Be-doped, O-deficient tetragonal HfO$_2$ (P42/nmc) with Be on 3.12% of cation sites and compensating vacancies on 1.56% of O sites, 0% biaxial strain relative to the polar phase's (111) plane, lowest-energy orientation for this phase, one Hf$_{31}$BeO$_{63}$ SQS cell
functional: DFT-PBEsol
remark: the same calculation in r2SCAN+rVV10 missed its lab check; the tetragonal cell is distorted, and is tetragonal only on average
ΔE relative to the polar Pca2_1 film: 26.7 meV per formula unit

amorphous indium gallium zinc oxide with an atomic ratio of In:Ga:Zn = 1:4:1, Ga atom (bonded to 4 O; 2.90 Å from the defect) at an O vacancy holding one H (charge -1; as H on metal; the missing O was bonded to 2 Ga and 1 Zn; nearest metals Zn at 1.6 Å, Ga at 1.7 Å, Ga at 1.9 Å, Ga at 3.2 Å and Ga at 3.2 Å)
functional: HSE06 on r2SCAN geometries
remark: such values missed their lab check; a learned potential made the glass; metals trap two of the electrons, and in HSE06 such forms are almost never as stable as charge +1
gallium-71 quadrupolar coupling C_Q: -23.5 MHz

the aqueous cleavage of the Si-O bond of Si(OH)3-OPO(OH)2 (a cluster model of phosphosilicate glass) by HF with H3PO4, 3 further explicit waters, etchant at 1 mol/L, its parts already together, associative path
functional: ωB97M-V/SMD//B3LYP-D4
remark: this method missed its lab check; the change with temperature is unreliable
Gibbs energy of activation at 80 °C taken as the largest increase from the reactants or any preceding minimum: 51.8 kJ mol⁻¹
log₁₀(k$_{TST}$/s⁻¹) per bond (80 °C, [preassociated etchant] = 1 M): 5.2
Gibbs energy of activation at 160 °C taken as the largest increase from the reactants or any preceding minimum: 72.0 kJ mol⁻¹
log₁₀(k$_{TST}$/s⁻¹) per bond (160 °C, [preassociated etchant] = 1 M): 4.3

m-ZrO$_2$, defect pair of substitutional scandium on the zirconium site and substitutional carbon on the oxygen site, lowest-energy configuration for each charge state
functional: DFT-r2SCAN
remark: the supercell may bias an open shell's anisotropy; not checked against measurements
strain derivative of the defect formation energy, dE_f/dε, for biaxial tension in the (001) plane, q = +1, E$_F$ at the VBM: -12 meV/%
strain coefficient of the formation energy for uniaxial stress along [100], tension positive, charge state q = +1, E$_F$ = VBM: -37 meV/%

protolytic elimination of HCl from Ti(CH$_3$)Cl$_3$ + N$_2$H$_4$ to form Ti(NH$_2$NH)(CH$_3$)Cl$_2$ in the gas phase
functional: ωB97M-V//ωB97X-D3(BJ)
remark: this method missed its lab check on transition metals' reaction enthalpies
H(products) − H(reactants) at 298 K: 20.4 kJ mol⁻¹
Gibbs free energy of reaction at 100 °C and 1 bar: 24.0 kJ mol⁻¹
Gibbs free energy of reaction at 200 °C and 1 bar: 24.9 kJ mol⁻¹
Gibbs free energy of reaction at 300 °C and 1 bar: 25.6 kJ mol⁻¹
Gibbs free energy of reaction at 400 °C and 1 bar: 26.2 kJ mol⁻¹

bixbyite Y$_2$O$_3$, substitutional scandium on the yttrium site, defect charge 0, at the Y position coordinated by 6 oxygen atoms at 2.28 Å
functional: DFT-r2SCAN
remark: such values missed their lab check, which had only other elements
Y 3d binding-energy shift from the defect-free crystal in the initial-state approximation (average of 6 atoms 3.5 Å from the defect center): 0.02 eV
Y 3d binding-energy shift from the defect-free crystal in the initial-state approximation (average of 3 atoms 4.0 Å from the defect center): 0.02 eV

amorphous indium gallium zinc oxide with an atomic ratio of In:Ga:Zn = 10:1:1, O atom (bonded to 4 In; 3.59 Å from the defect) at an O vacancy (charge +2; the missing O was bonded to 2 In and 1 Ga; nearest metals Ga at 1.3 Å, In at 2.4 Å, In at 2.5 Å, Zn at 2.9 Å and In at 3.3 Å)
functional: DFT-r2SCAN
remark: such values missed their lab check; a learned potential made the glass; includes a lasting rearrangement of the glass; the sign means little, as η is near 1
electric quadrupole coupling constant C_Q of the O-17 nucleus: -1.05 MHz
EFG asymmetry parameter η: 0.96

amorphous indium-gallium oxide (1:5 In:Ga), In atom (with a share of the trapped electrons; neighbours O at 2.11, 2.18, 2.22 and 2.47 Å; nearest metal Ga at 2.68 Å; 3.66 Å from the defect) at interstitial H (charge -1; as a hydroxyl; nearest metals Ga at 2.2 Å, Ga at 2.3 Å, Ga at 2.3 Å, Ga at 2.6 Å and Ga at 2.7 Å)
functional: DFT-r2SCAN
remark: such values missed their lab check, which had only other elements; a learned potential made the glass; metals trap two of the electrons, and in HSE06 such forms are almost never as stable as charge +1; includes a lasting rearrangement of the glass
indium-115 quadrupolar coupling C_Q: -273 MHz
EFG asymmetry parameter η: 0.64

BeSe (F$\bar{4}$3m, cubic), under uniaxial tension along [110], all other stress components relaxed
functional: HSE06 on r2SCAN geometries
remark: the same calculation in r2SCAN missed its lab check
estimated ideal tensile strength σ$_{ideal}$ at the r2SCAN peak-stress strain: 16.2 GPa

chlorinated rutile TiO2(110), with 2.6 terminal Cl and 2.6 bridging Cl per nm², surface Ti atom (bonded to 5 O, and to F of the adsorbate; 2.4 Å below the adsorbate-free surface's top heavy atom) beside reacted F2 (split into 2 × F (on Ti)), surface coverage 0.87 nm⁻²
functional: HSE06 ΔSCF on r2SCAN+rVV10 geometries
remark: its lab check passed, but had no case like this; its calibration, in a metal, may not carry over; other products may be lower; less sure for a transition metal in a compound
E$_B$(Ti 2p3/2) (adsorbate-free surface E$_{vac}$ = 0, calibrated to one experimental line): 464.58 eV

amorphous In-Zn oxide (In:Zn = 2:1), O atom (bonded to 4 In; 2.95 Å from the defect) at an O vacancy (charge 0; the missing O was bonded to 3 In and 1 Zn; nearest metals In at 1.2 Å, In at 2.2 Å, In at 2.4 Å, Zn at 2.6 Å and In at 3.6 Å)
functional: LAK on r2SCAN geometries
remark: such values missed their lab check; a learned potential made the glass; it may ionize in a larger cell
electric quadrupole coupling constant C_Q of the O-17 nucleus: 1.23 MHz

B(NCO)$_2$ + NCO dissociation channel of the isolated B(NCO)$_3$ molecule
functional: CCSD(T)//ωB97X-D3(BJ)
remark: not checked against measurements
ΔE$_{diss}$(0 K): 5.67 eV

inward diffusion of O at the Ni/Si-terminated NiSi(010) surface, axes b < a < c, 1.7 O atoms/nm², from its most stable site up to 2.15 Å deep to that 2.15 to 4.3 Å deep
functional: BEEF-vdW + harmonic transition-state theory on rescaled rev-vdW-DF2 geometries and vibrations
remark: not checked against measurements; rough, as the saddle is mainly a motion of other atoms; the saddle leads to a state with a displaced host atom
log10 k (k in s⁻¹) at 200 °C: 6.0
log10 k (k in s⁻¹) at 300 °C: 7.3
log10 k (k in s⁻¹) at 400 °C: 8.1

bixbyite In$_2$O$_3$ (Ia$\bar{3}$, cubic), defect pair of substitutional zinc on the indium site and substitutional tin on the indium site, charge +1, spin 1/2, on the In site with 6 O at a mean 2.19 Å and the In site with 6 O at a mean 2.19 Å, about C1 symmetry, nucleus: Zn with 4 O at 2.01 to 2.15 Å, part of the defect, 2.63 Å from the atom with the most spin
functional: PBEsol on HSE06 geometries
remark: a lower, rearranged state exists; the sign means little, as η is near 1
⁶⁷Zn electric quadrupole coupling e²qQ/h: -9.00 MHz

hydroxylated α-quartz SiO$_2$(0001) (9.7 geminal silanols/nm²), etch step (*O)SiCl3 + HCl(g) + H2O(g) → *OH + H2O(g) + SiCl4(g) (HCl breaking the last Si-O back bond, with H2O as the proton's relay; once the site has reacted with 1 HCl), 1.44 nm² supercell
functional: transition-state theory on rev-vdW-DF2//r2SCAN+rVV10
remark: r2SCAN+rVV10 missed its lab check on barriers; a higher saddle may lie on the way; a proton is already shared or passed in the adsorbed state
decadic logarithm of the barrier-crossing rate constant in s⁻¹ from the adsorbed state at 250 °C: 2.4
decadic logarithm of the barrier-crossing rate constant in s⁻¹ from the adsorbed state at 600 °C: 7.2

In dangling bond (backed by two As and two O) with added OH near the interface of Al2O3 on In-terminated InAs(001), 1.0 Å into the InAs from interface 1, its upper cation-terminated (001) face against Al$_2$O$_3$
functional: DFT-HSE06
remark: one site in one model; the site was built around H, so may be tight; a lower structure may be missing; the passivant also bonds to other atoms; not checked against measurements
binding energy relative to the gas-phase OH radical (positive when bound), Fermi energy at the VBM of InAs: 1.71 eV
passivation energy relative to a free OH radical (positive for binding), mid-gap Fermi level in InAs: 1.83 eV
binding energy (positive if bound) relative to a free OH radical, Fermi level at the CBM of InAs: 1.95 eV

H-terminated (110) face of diamond, reaction SiH3(g) + H* → SiH4(g) (abstraction by a radical) at a surface C atom, surface cell area 1.07 nm²
functional: transition-state theory on r2SCAN+rVV10
remark: this method missed its lab check on barriers
log10 of the reaction rate per free site in s⁻¹ from the gas at 1 Torr and 700 °C: 3.1
log10 of the reaction rate per free site in s⁻¹ from the gas at 1 Torr and 900 °C: 3.4
log10 of the reaction rate per free site in s⁻¹ from the gas at 1 Torr and 1100 °C: 3.7

VSi$_2$ (P6$_2$22, hexagonal), $\mathrm{O_{i}}$ migration, at the top of the highest barrier on the 3D diffusion pathway, 2 Si and 1 V neighboring O
functional: DFT-r2SCAN
QTAIM atomic charge q(O): -1.68 e
oxygen atomic volume V from Bader partitioning: 9.1 Å3

second transition state in the aqueous oxidation of the Si-Si bond of SiF3-SiH2CH3 (a cluster model of carbon-doped silicon) by HO2⁻, 3 further explicit waters, etchant at 1 mol/L, multistep oxidation; at this point: Si-O forms, Si-Si breaks and O-O breaks
functional: B3LYP-D4/C-PCM
d(Si–Si) for the bond to the leaving group: 2.439 Å
absolute value of the imaginary frequency: 405 cm^-1

fluorinated wurtzite ZnO(0001), with 5.6 bridging F per nm², recoil ejection of Zn from the surface, out-of-plane outward kick to Zn, recoil energy 5.727 eV, surface bonds 3 Zn-O and 2 Zn-F, 1.10 Å below the highest atom, 1.08 nm² cell, T 0 K, one MD run
functional: r2SCAN molecular dynamics
θ of ejected ZnF$_2$ (from the normal, on clearing the surface): 12 degrees
lateral center-of-mass kinetic energy of ZnF$_2$ upon detachment from the surface: 0.01 eV
kinetic energy of ZnF$_2$ in its center-of-mass frame as it clears the surface: 0.09 eV
lattice kinetic energy as the departing ZnF$_2$ clears the slab: 0.41 eV
max. displacement in the slab as the ZnF$_2$ group gets clear: 0.44 Å

Al$_3$Ti (I4/mmm, tetragonal), anti-site disordering, D0₂₂, order parameter η = 0.00, η = 1 for full order and 0 for a random solution, moments initially aligned
functional: DFT-PBEsol
remark: a cell changed shape, which a film might not allow; relaxed without spin
mean absolute value of the on-site magnetic moments m$_i$: 0.00 μ_B
max. abs. site magnetic moment: 0.00 μ_B

interstitial H in amorphous In-Ga oxide (In:Ga = 1:1), 180-atom sample no. 2, Fermi level at the conduction band minimum, against ½H2
functional: HISS
remark: a learned potential made the glass; not checked against measurements
energy of formation at the most favourable site (charge -1, only the hydride included at -1): 0.63 eV

amorphous indium gallium zinc oxide with an atomic ratio of In:Ga:Zn = 2:1:3, O atom (bonded to 1 In, 1 Ga and 2 Zn; 2.46 Å from the defect) at an O vacancy with one H 2.6 Å away (charge -1; as H on metal; the missing O was bonded to 3 In and 1 Zn; the metals nearest to the vacant site are In at 1.8 Å, Zn at 2.3 Å, In at 2.3 Å, In at 2.6 Å and Zn at 2.8 Å)
functional: LAK on r2SCAN geometries
remark: such values missed their lab check; a learned potential made the glass; it may ionize in a larger cell; metals trap two of the electrons, and in HSE06 such forms are almost never as stable as charge +1
electric quadrupole coupling constant C_Q of the O-17 nucleus: 2.94 MHz

amorphous InGaZnO$_4$ slab bearing 6.9 OH per square nanometer of surface, band of the O-H stretch of OH bonded to two Zn (one mode per cell) at the reacting site after the step O-H* + O-AlMe2* → (O)2AlMe* + CH4 (earlier: AlMe3 monomer binds at O-H and loses Me as CH4), 1.2 nm² supercell
functional: DFT-PBEsol
remark: such values missed their lab check in r2SCAN+rVV10; one small patch, and a learned potential made the glass; another conformer than in r2SCAN+rVV10; the product may have lower forms
harmonic vibrational frequency: 3608 cm^-1